[r2SCAN+rVV10] tetragonal P4mm BaTiO3(001) ferroelectric capacitor with Au(001) electrodes under short-circuit boundary conditions, 17 cation planes thick, ending in BaO, fcc Au strained to fit the film, abrupt single-domain model, at the interface that the polarization points toward (remark: not checked against measurements): d(outermost film cations–first electrode plane) = 3.22 Å, Δz_buckling (first electrode layer) = 0.16 Å, net Bader charge on the half of the electrode adjacent to the interface = -1.39 e/nm², average Bader charge of the film's outermost O atoms = -1.25 e, maximum vertical offset Δz of the film's O from its outermost cations (positive toward the electrode) = -0.12 Å
[RPBE on r2SCAN+rVV10 geometries] one Cs atom on free-standing graphene with a four-atom hole (one C and its three neighbours) whose 6 rim atoms each carry one H (remark: the same calculation in r2SCAN+rVV10 missed its lab check): binding energy at the most stable site, relative to the free atom (positive = bound) = 1.65 eV, relative energy of the permeation transition state (reference: isolated atom) = 1.42 eV, energy at the most stable site relative to an adatom on the pristine sheet = -0.56 eV, energy relative to an adatom on the pristine sheet at the transition state for passing through = 2.51 eV
[LAK on r2SCAN geometries] amorphous In-Ga-O with In:Ga = 1:2, Ga atom (bonded to 4 O; 2.29 Å from the defect) at interstitial H (charge +1; as a hydroxyl; nearest metals Ga at 2.3 Å, In at 2.5 Å, Ga at 2.7 Å, Ga at 2.8 Å and In at 3.1 Å) (remark: such values missed their lab check; a learned potential made the glass): nuclear quadrupole coupling constant C_Q of ⁷¹Ga = -9.2 MHz
[HSE06] monoclinic HfO2 (space group P2_1/c), Mo_{Hf}, in the q = +2 charge state: interatomic distance r(Mo–O) to the 7th closest O atom = 2.27 Å, bond-stretching force constant k between Mo and its 7th closest O atom = -3.6 eV/Å²
[PBE0-D3(BJ)] gas-phase reaction Co(C2Me2)(CO)2(NO) → Co(C2Me2)(CO)(NO) + CO, C2Me2: 2-butyne (remark: this method missed its lab check; the functionals disagree widely): enthalpy of bond dissociation at 298 K = 66.3 kJ/mol, ΔrS(298 K, 1 bar) = 144 J/(mol K)
[transition-state theory on RPBE//r2SCAN+rVV10] hydroxylated m-ZrO2(001), OH_br density = 7.5 nm⁻² (br = bridging), reaction O-H* + O-HfCl3* → (O)2HfCl2* + HCl (later ligand exchange; following O-H* + HfCl4 → O-HfCl3* + HCl; the grafted Hf is bonded to two O and one OH of the surface), 1.07 nm² simulation cell (remark: r2SCAN+rVV10 missed its lab check on barriers; a lower path may exist; the products lie above the transition state; the saddle may be that of another motion): log k (base 10, s⁻¹), 100 °C = -7.2, log k (base 10, s⁻¹), 200 °C = -2.8, log k (base 10, s⁻¹), 300 °C = 0.1, log k (base 10, s⁻¹), 400 °C = 2.1
[PBE0-D3(BJ)//ωB97X-D3(BJ)] the gas-phase dissociative ionization e⁻ + MoCpMe(CO)3 → MoMe(CO)3⁺ + Cp + 2 e⁻ (remark: not checked against measurements): thermochemical onset at 0 K = 11.39 eV
[LC-ωPBE + transition-state theory with a kT/h prefactor] silicon dangling bond back-bonded to three carbon atoms near the interface of Al2O3 with the (0001) face of 4H-SiC, 0.8 Å into the 4H-SiC from interface 1, the Si face, (0001), of 4H-SiC against Al2O3, total charge 0, reaction: Si• + H2 → Si-H + H (remark: one path at one site in one model; the same calculation in HSE06 missed its lab check): log10 kf (kf in s⁻¹, ZPE-corrected) at 125 °C = 7.9, log10 kf (kf in s⁻¹, ZPE-corrected) at 400 °C = 10.2
[r2SCAN with HSE06 band edges] Ta3N5 (space group Cmcm), Fe on Ta's site, on the 4c site with 6 N neighbours at a mean 2.08 Å (remark: a further charge may be stable; a charge may not be stable; this method missed its lab check): lower end of the stable charge-state range = -3 e
[PBEsol] wurtzite AlN with 4.17% Be and 4.17% Si on the cation sublattice, cell and ions relaxed to zero stress, one Al44Be2Si2N48 SQS cell, single ferroelectric domain (remark: not checked against measurements): piezoelectric stress coefficient e33 = 1.55 C/m2, piezoelectric stress coefficient e31 = -0.61 C/m2, piezoelectric stress coefficient e15 = -0.31 C/m2, piezoelectric modulus e31,f of a laterally clamped film = -1.07 C/m2
[r2SCAN+rVV10] initially bare bixbyite In2O3(111), after adsorbing 6.8 HCl per nm², 1.78 nm² cell (remark: a rebuilt layer, which a real surface needn't reach): number of broken back bonds per cell = 10
[r2SCAN (VASP)] SiC (space group P63mc), Ge on Si's site at the triple Shockley stacking fault (5,3) on (0001), 4H polytype, Zhdanov numbers counted towards the Si face, charge 0: Bader charge of Ge at the site nearest the fault plane = 1.5 e, closest germanium–carbon contact at the position nearest the plane of the fault = 1.954 Å, off-center displacement of Ge at the site closest to the fault plane = 0.00 Å, Bader charge of Ge far from the fault = 1.5 e, minimum Ge–C distance far from the fault plane = 1.955 Å, off-center displacement of Ge far from the fault = 0.00 Å
[rev-vdW-DF2] breakdown of CCHCHCHCC already adsorbed on iridium (111) into CCHCHCHC* and adsorbed C: carbon–carbon distance in the transition structure (bond being broken) = 1.92 Å, imaginary frequency of the transition state (magnitude, rigid slab) = 380 cm-1, Q_ads^TS (Bader, net) = -0.84 e, ZPE correction to the forward barrier = -0.08 eV
[transition-state theory on r2SCAN+rVV10 (no better than guessing on published processes)] bare Mo(110) versus amorphous SiO2 with 4.1 OH per nm², initial uptake of bis(tert-butylimido)bis(dimethylamido)molybdenum after the inhibitor acetylacetone (enol) (100 Pa; a layer with a one-molecule gap in each cell wherever it stays), precursor at 10 Pa (remark: this method missed its lab check on sticking probabilities; first steps on ideal surfaces, not a film's selectivity; one patch of a glass that a learned potential made; the limits are for a further step that takes 1 s or no time; the slab has a lower form; this approach missed its lab check on selectivity; uptake on Mo(110) may be too low; uptake on SiO2 may be too high): lower limit of log_10[R_uptake(Mo(110))/R_uptake(SiO2)] at 350 °C = -18.5, upper bound on log10 of the uptake-rate ratio, Mo(110) to SiO2, at 350 °C = -17.1
[HSE06] cubic Y2O3 (space group Ia-3), N_{O}, q = +2, S = 1/2, approximately C1 symmetry: spin population summed over all N atoms = 0.70 electrons, spin population summed over all O atoms = 0.26 electrons, spin population summed over all Y atoms = 0.04 electrons
[LAK on r2SCAN geometries] amorphous Ga-Zn-O with Ga:Zn = 1:5, O atom (bonded to 3 Zn; 3.96 Å from the defect) at interstitial H (charge -1; as H on metal; nearest metals Ga at 1.6 Å, Zn at 2.0 Å, Zn at 2.8 Å, Zn at 2.9 Å and Zn at 3.1 Å) (remark: such values missed their lab check; a learned potential made the glass; usually not the lowest form at this charge; includes a lasting rearrangement of the glass): ¹⁷O quadrupolar coupling constant C_Q = 3.96 MHz
[rev-vdW-DF2] PH2(ads) → PH(ads) + H(ads) on the Ru(0001) surface (remark: the saddle is mainly another motion than the bond's breaking): TS P···H distance (bond cleavage) = 1.45 Å, imaginary frequency of the transition state (magnitude, rigid slab) = 131 cm-1, Q_ads^TS (Bader, net) = -0.07 e, ZPE correction to the forward barrier = 0.09 eV
[ωB97M-V//ωB97X-D3(BJ)] FeCl(CO)2 + CO dissociation channel of the isolated FeCl(CO)3 molecule (remark: not checked against measurements; a ground state's spin is unsure): BDE at 0 K = 0.50 eV
[RPBE ΔSCF on r2SCAN+rVV10 geometries] bare Mo(110), Cl atom (bonded to Si, and to Mo of the surface; one of 2 alike) of intact adsorbed Si(nPr)Cl3, coverage 0.89 per nm² (remark: its lab check passed, but had no case like this; at best metastable, as a reacted form is lower): Cl 2p3/2 binding energy (referenced to the Fermi level, calibrated to one measured line) = 200.55 eV
[PBEsol] Be-doped rock-salt MgO (4 Be replacing Mg in 16 formula units), one quasi-random cell, (111) film at -1% biaxial strain, space group P1, pseudocubic axes a ≤ b ≤ c, single domain at 0 K and fixed strain (remark: not checked against measurements; for one orientation of the dopants; r2SCAN+rVV10 misses the rise in permittivity seen in real (Be,Mg)O films): effective dielectric constant perpendicular to the film plane over a ±1 MV/cm field range = 9.42, induced out-of-plane polarisation at a field of 1 MV/cm = 0.75 μC/cm2, energy-storage density W at 1 MV/cm normal to the film = 0.37 J/cm³
[r2SCAN-D4/SMD//B3LYP-D4] Si–N bond-breaking reaction between H2PO4⁻ and a cluster mimicking silicon nitride (Si(NH2)2(OH)-NHSiH3) under aqueous conditions, associative pathway, 3 additional explicit waters, etchant concentration 1 mol/L (remark: this method missed its lab check; the change with temperature is unreliable; ωB97M-V's Si-N barriers are far below those from measured etch rates): log10 of the reaction rate per bond in 1/s from the Eyring equation at 80 °C with 1 M etchant = 6.9, log10 of the reaction rate per bond in 1/s from the Eyring equation at 160 °C with 1 M etchant = 6.2
[ωB97M-V without VV10//ωB97X-D3(BJ)] gaseous Ga(SiCl3)Cl2, name: dichloro(trichlorosilyl)gallium: permanent dipole moment = 1.27 D
[PBEsol] a 4-atom Ru cluster on TiN(111), with a full layer of O in the places of the next N, lowest form found, unreacted with the surface (remark: the same calculation in r2SCAN+rVV10 missed its lab check; rests on an intact structure that is metastable against reacting with the surface; an idealized termination): dissociation energy into adsorbed 2-atom and 2-atom clusters = 4.03 eV
[r2SCAN+rVV10] wurtzite AlN with 8.33% Zn and 8.33% Ti on the cation sublattice, (0001) layer biaxially strained by -1%, one quasi-random Al40Zn4Ti4N48 structure, one polar domain (remark: this method missed its lab check): effective piezoelectric coefficient d33,f of a clamped film along the film normal = 4.19 pm/V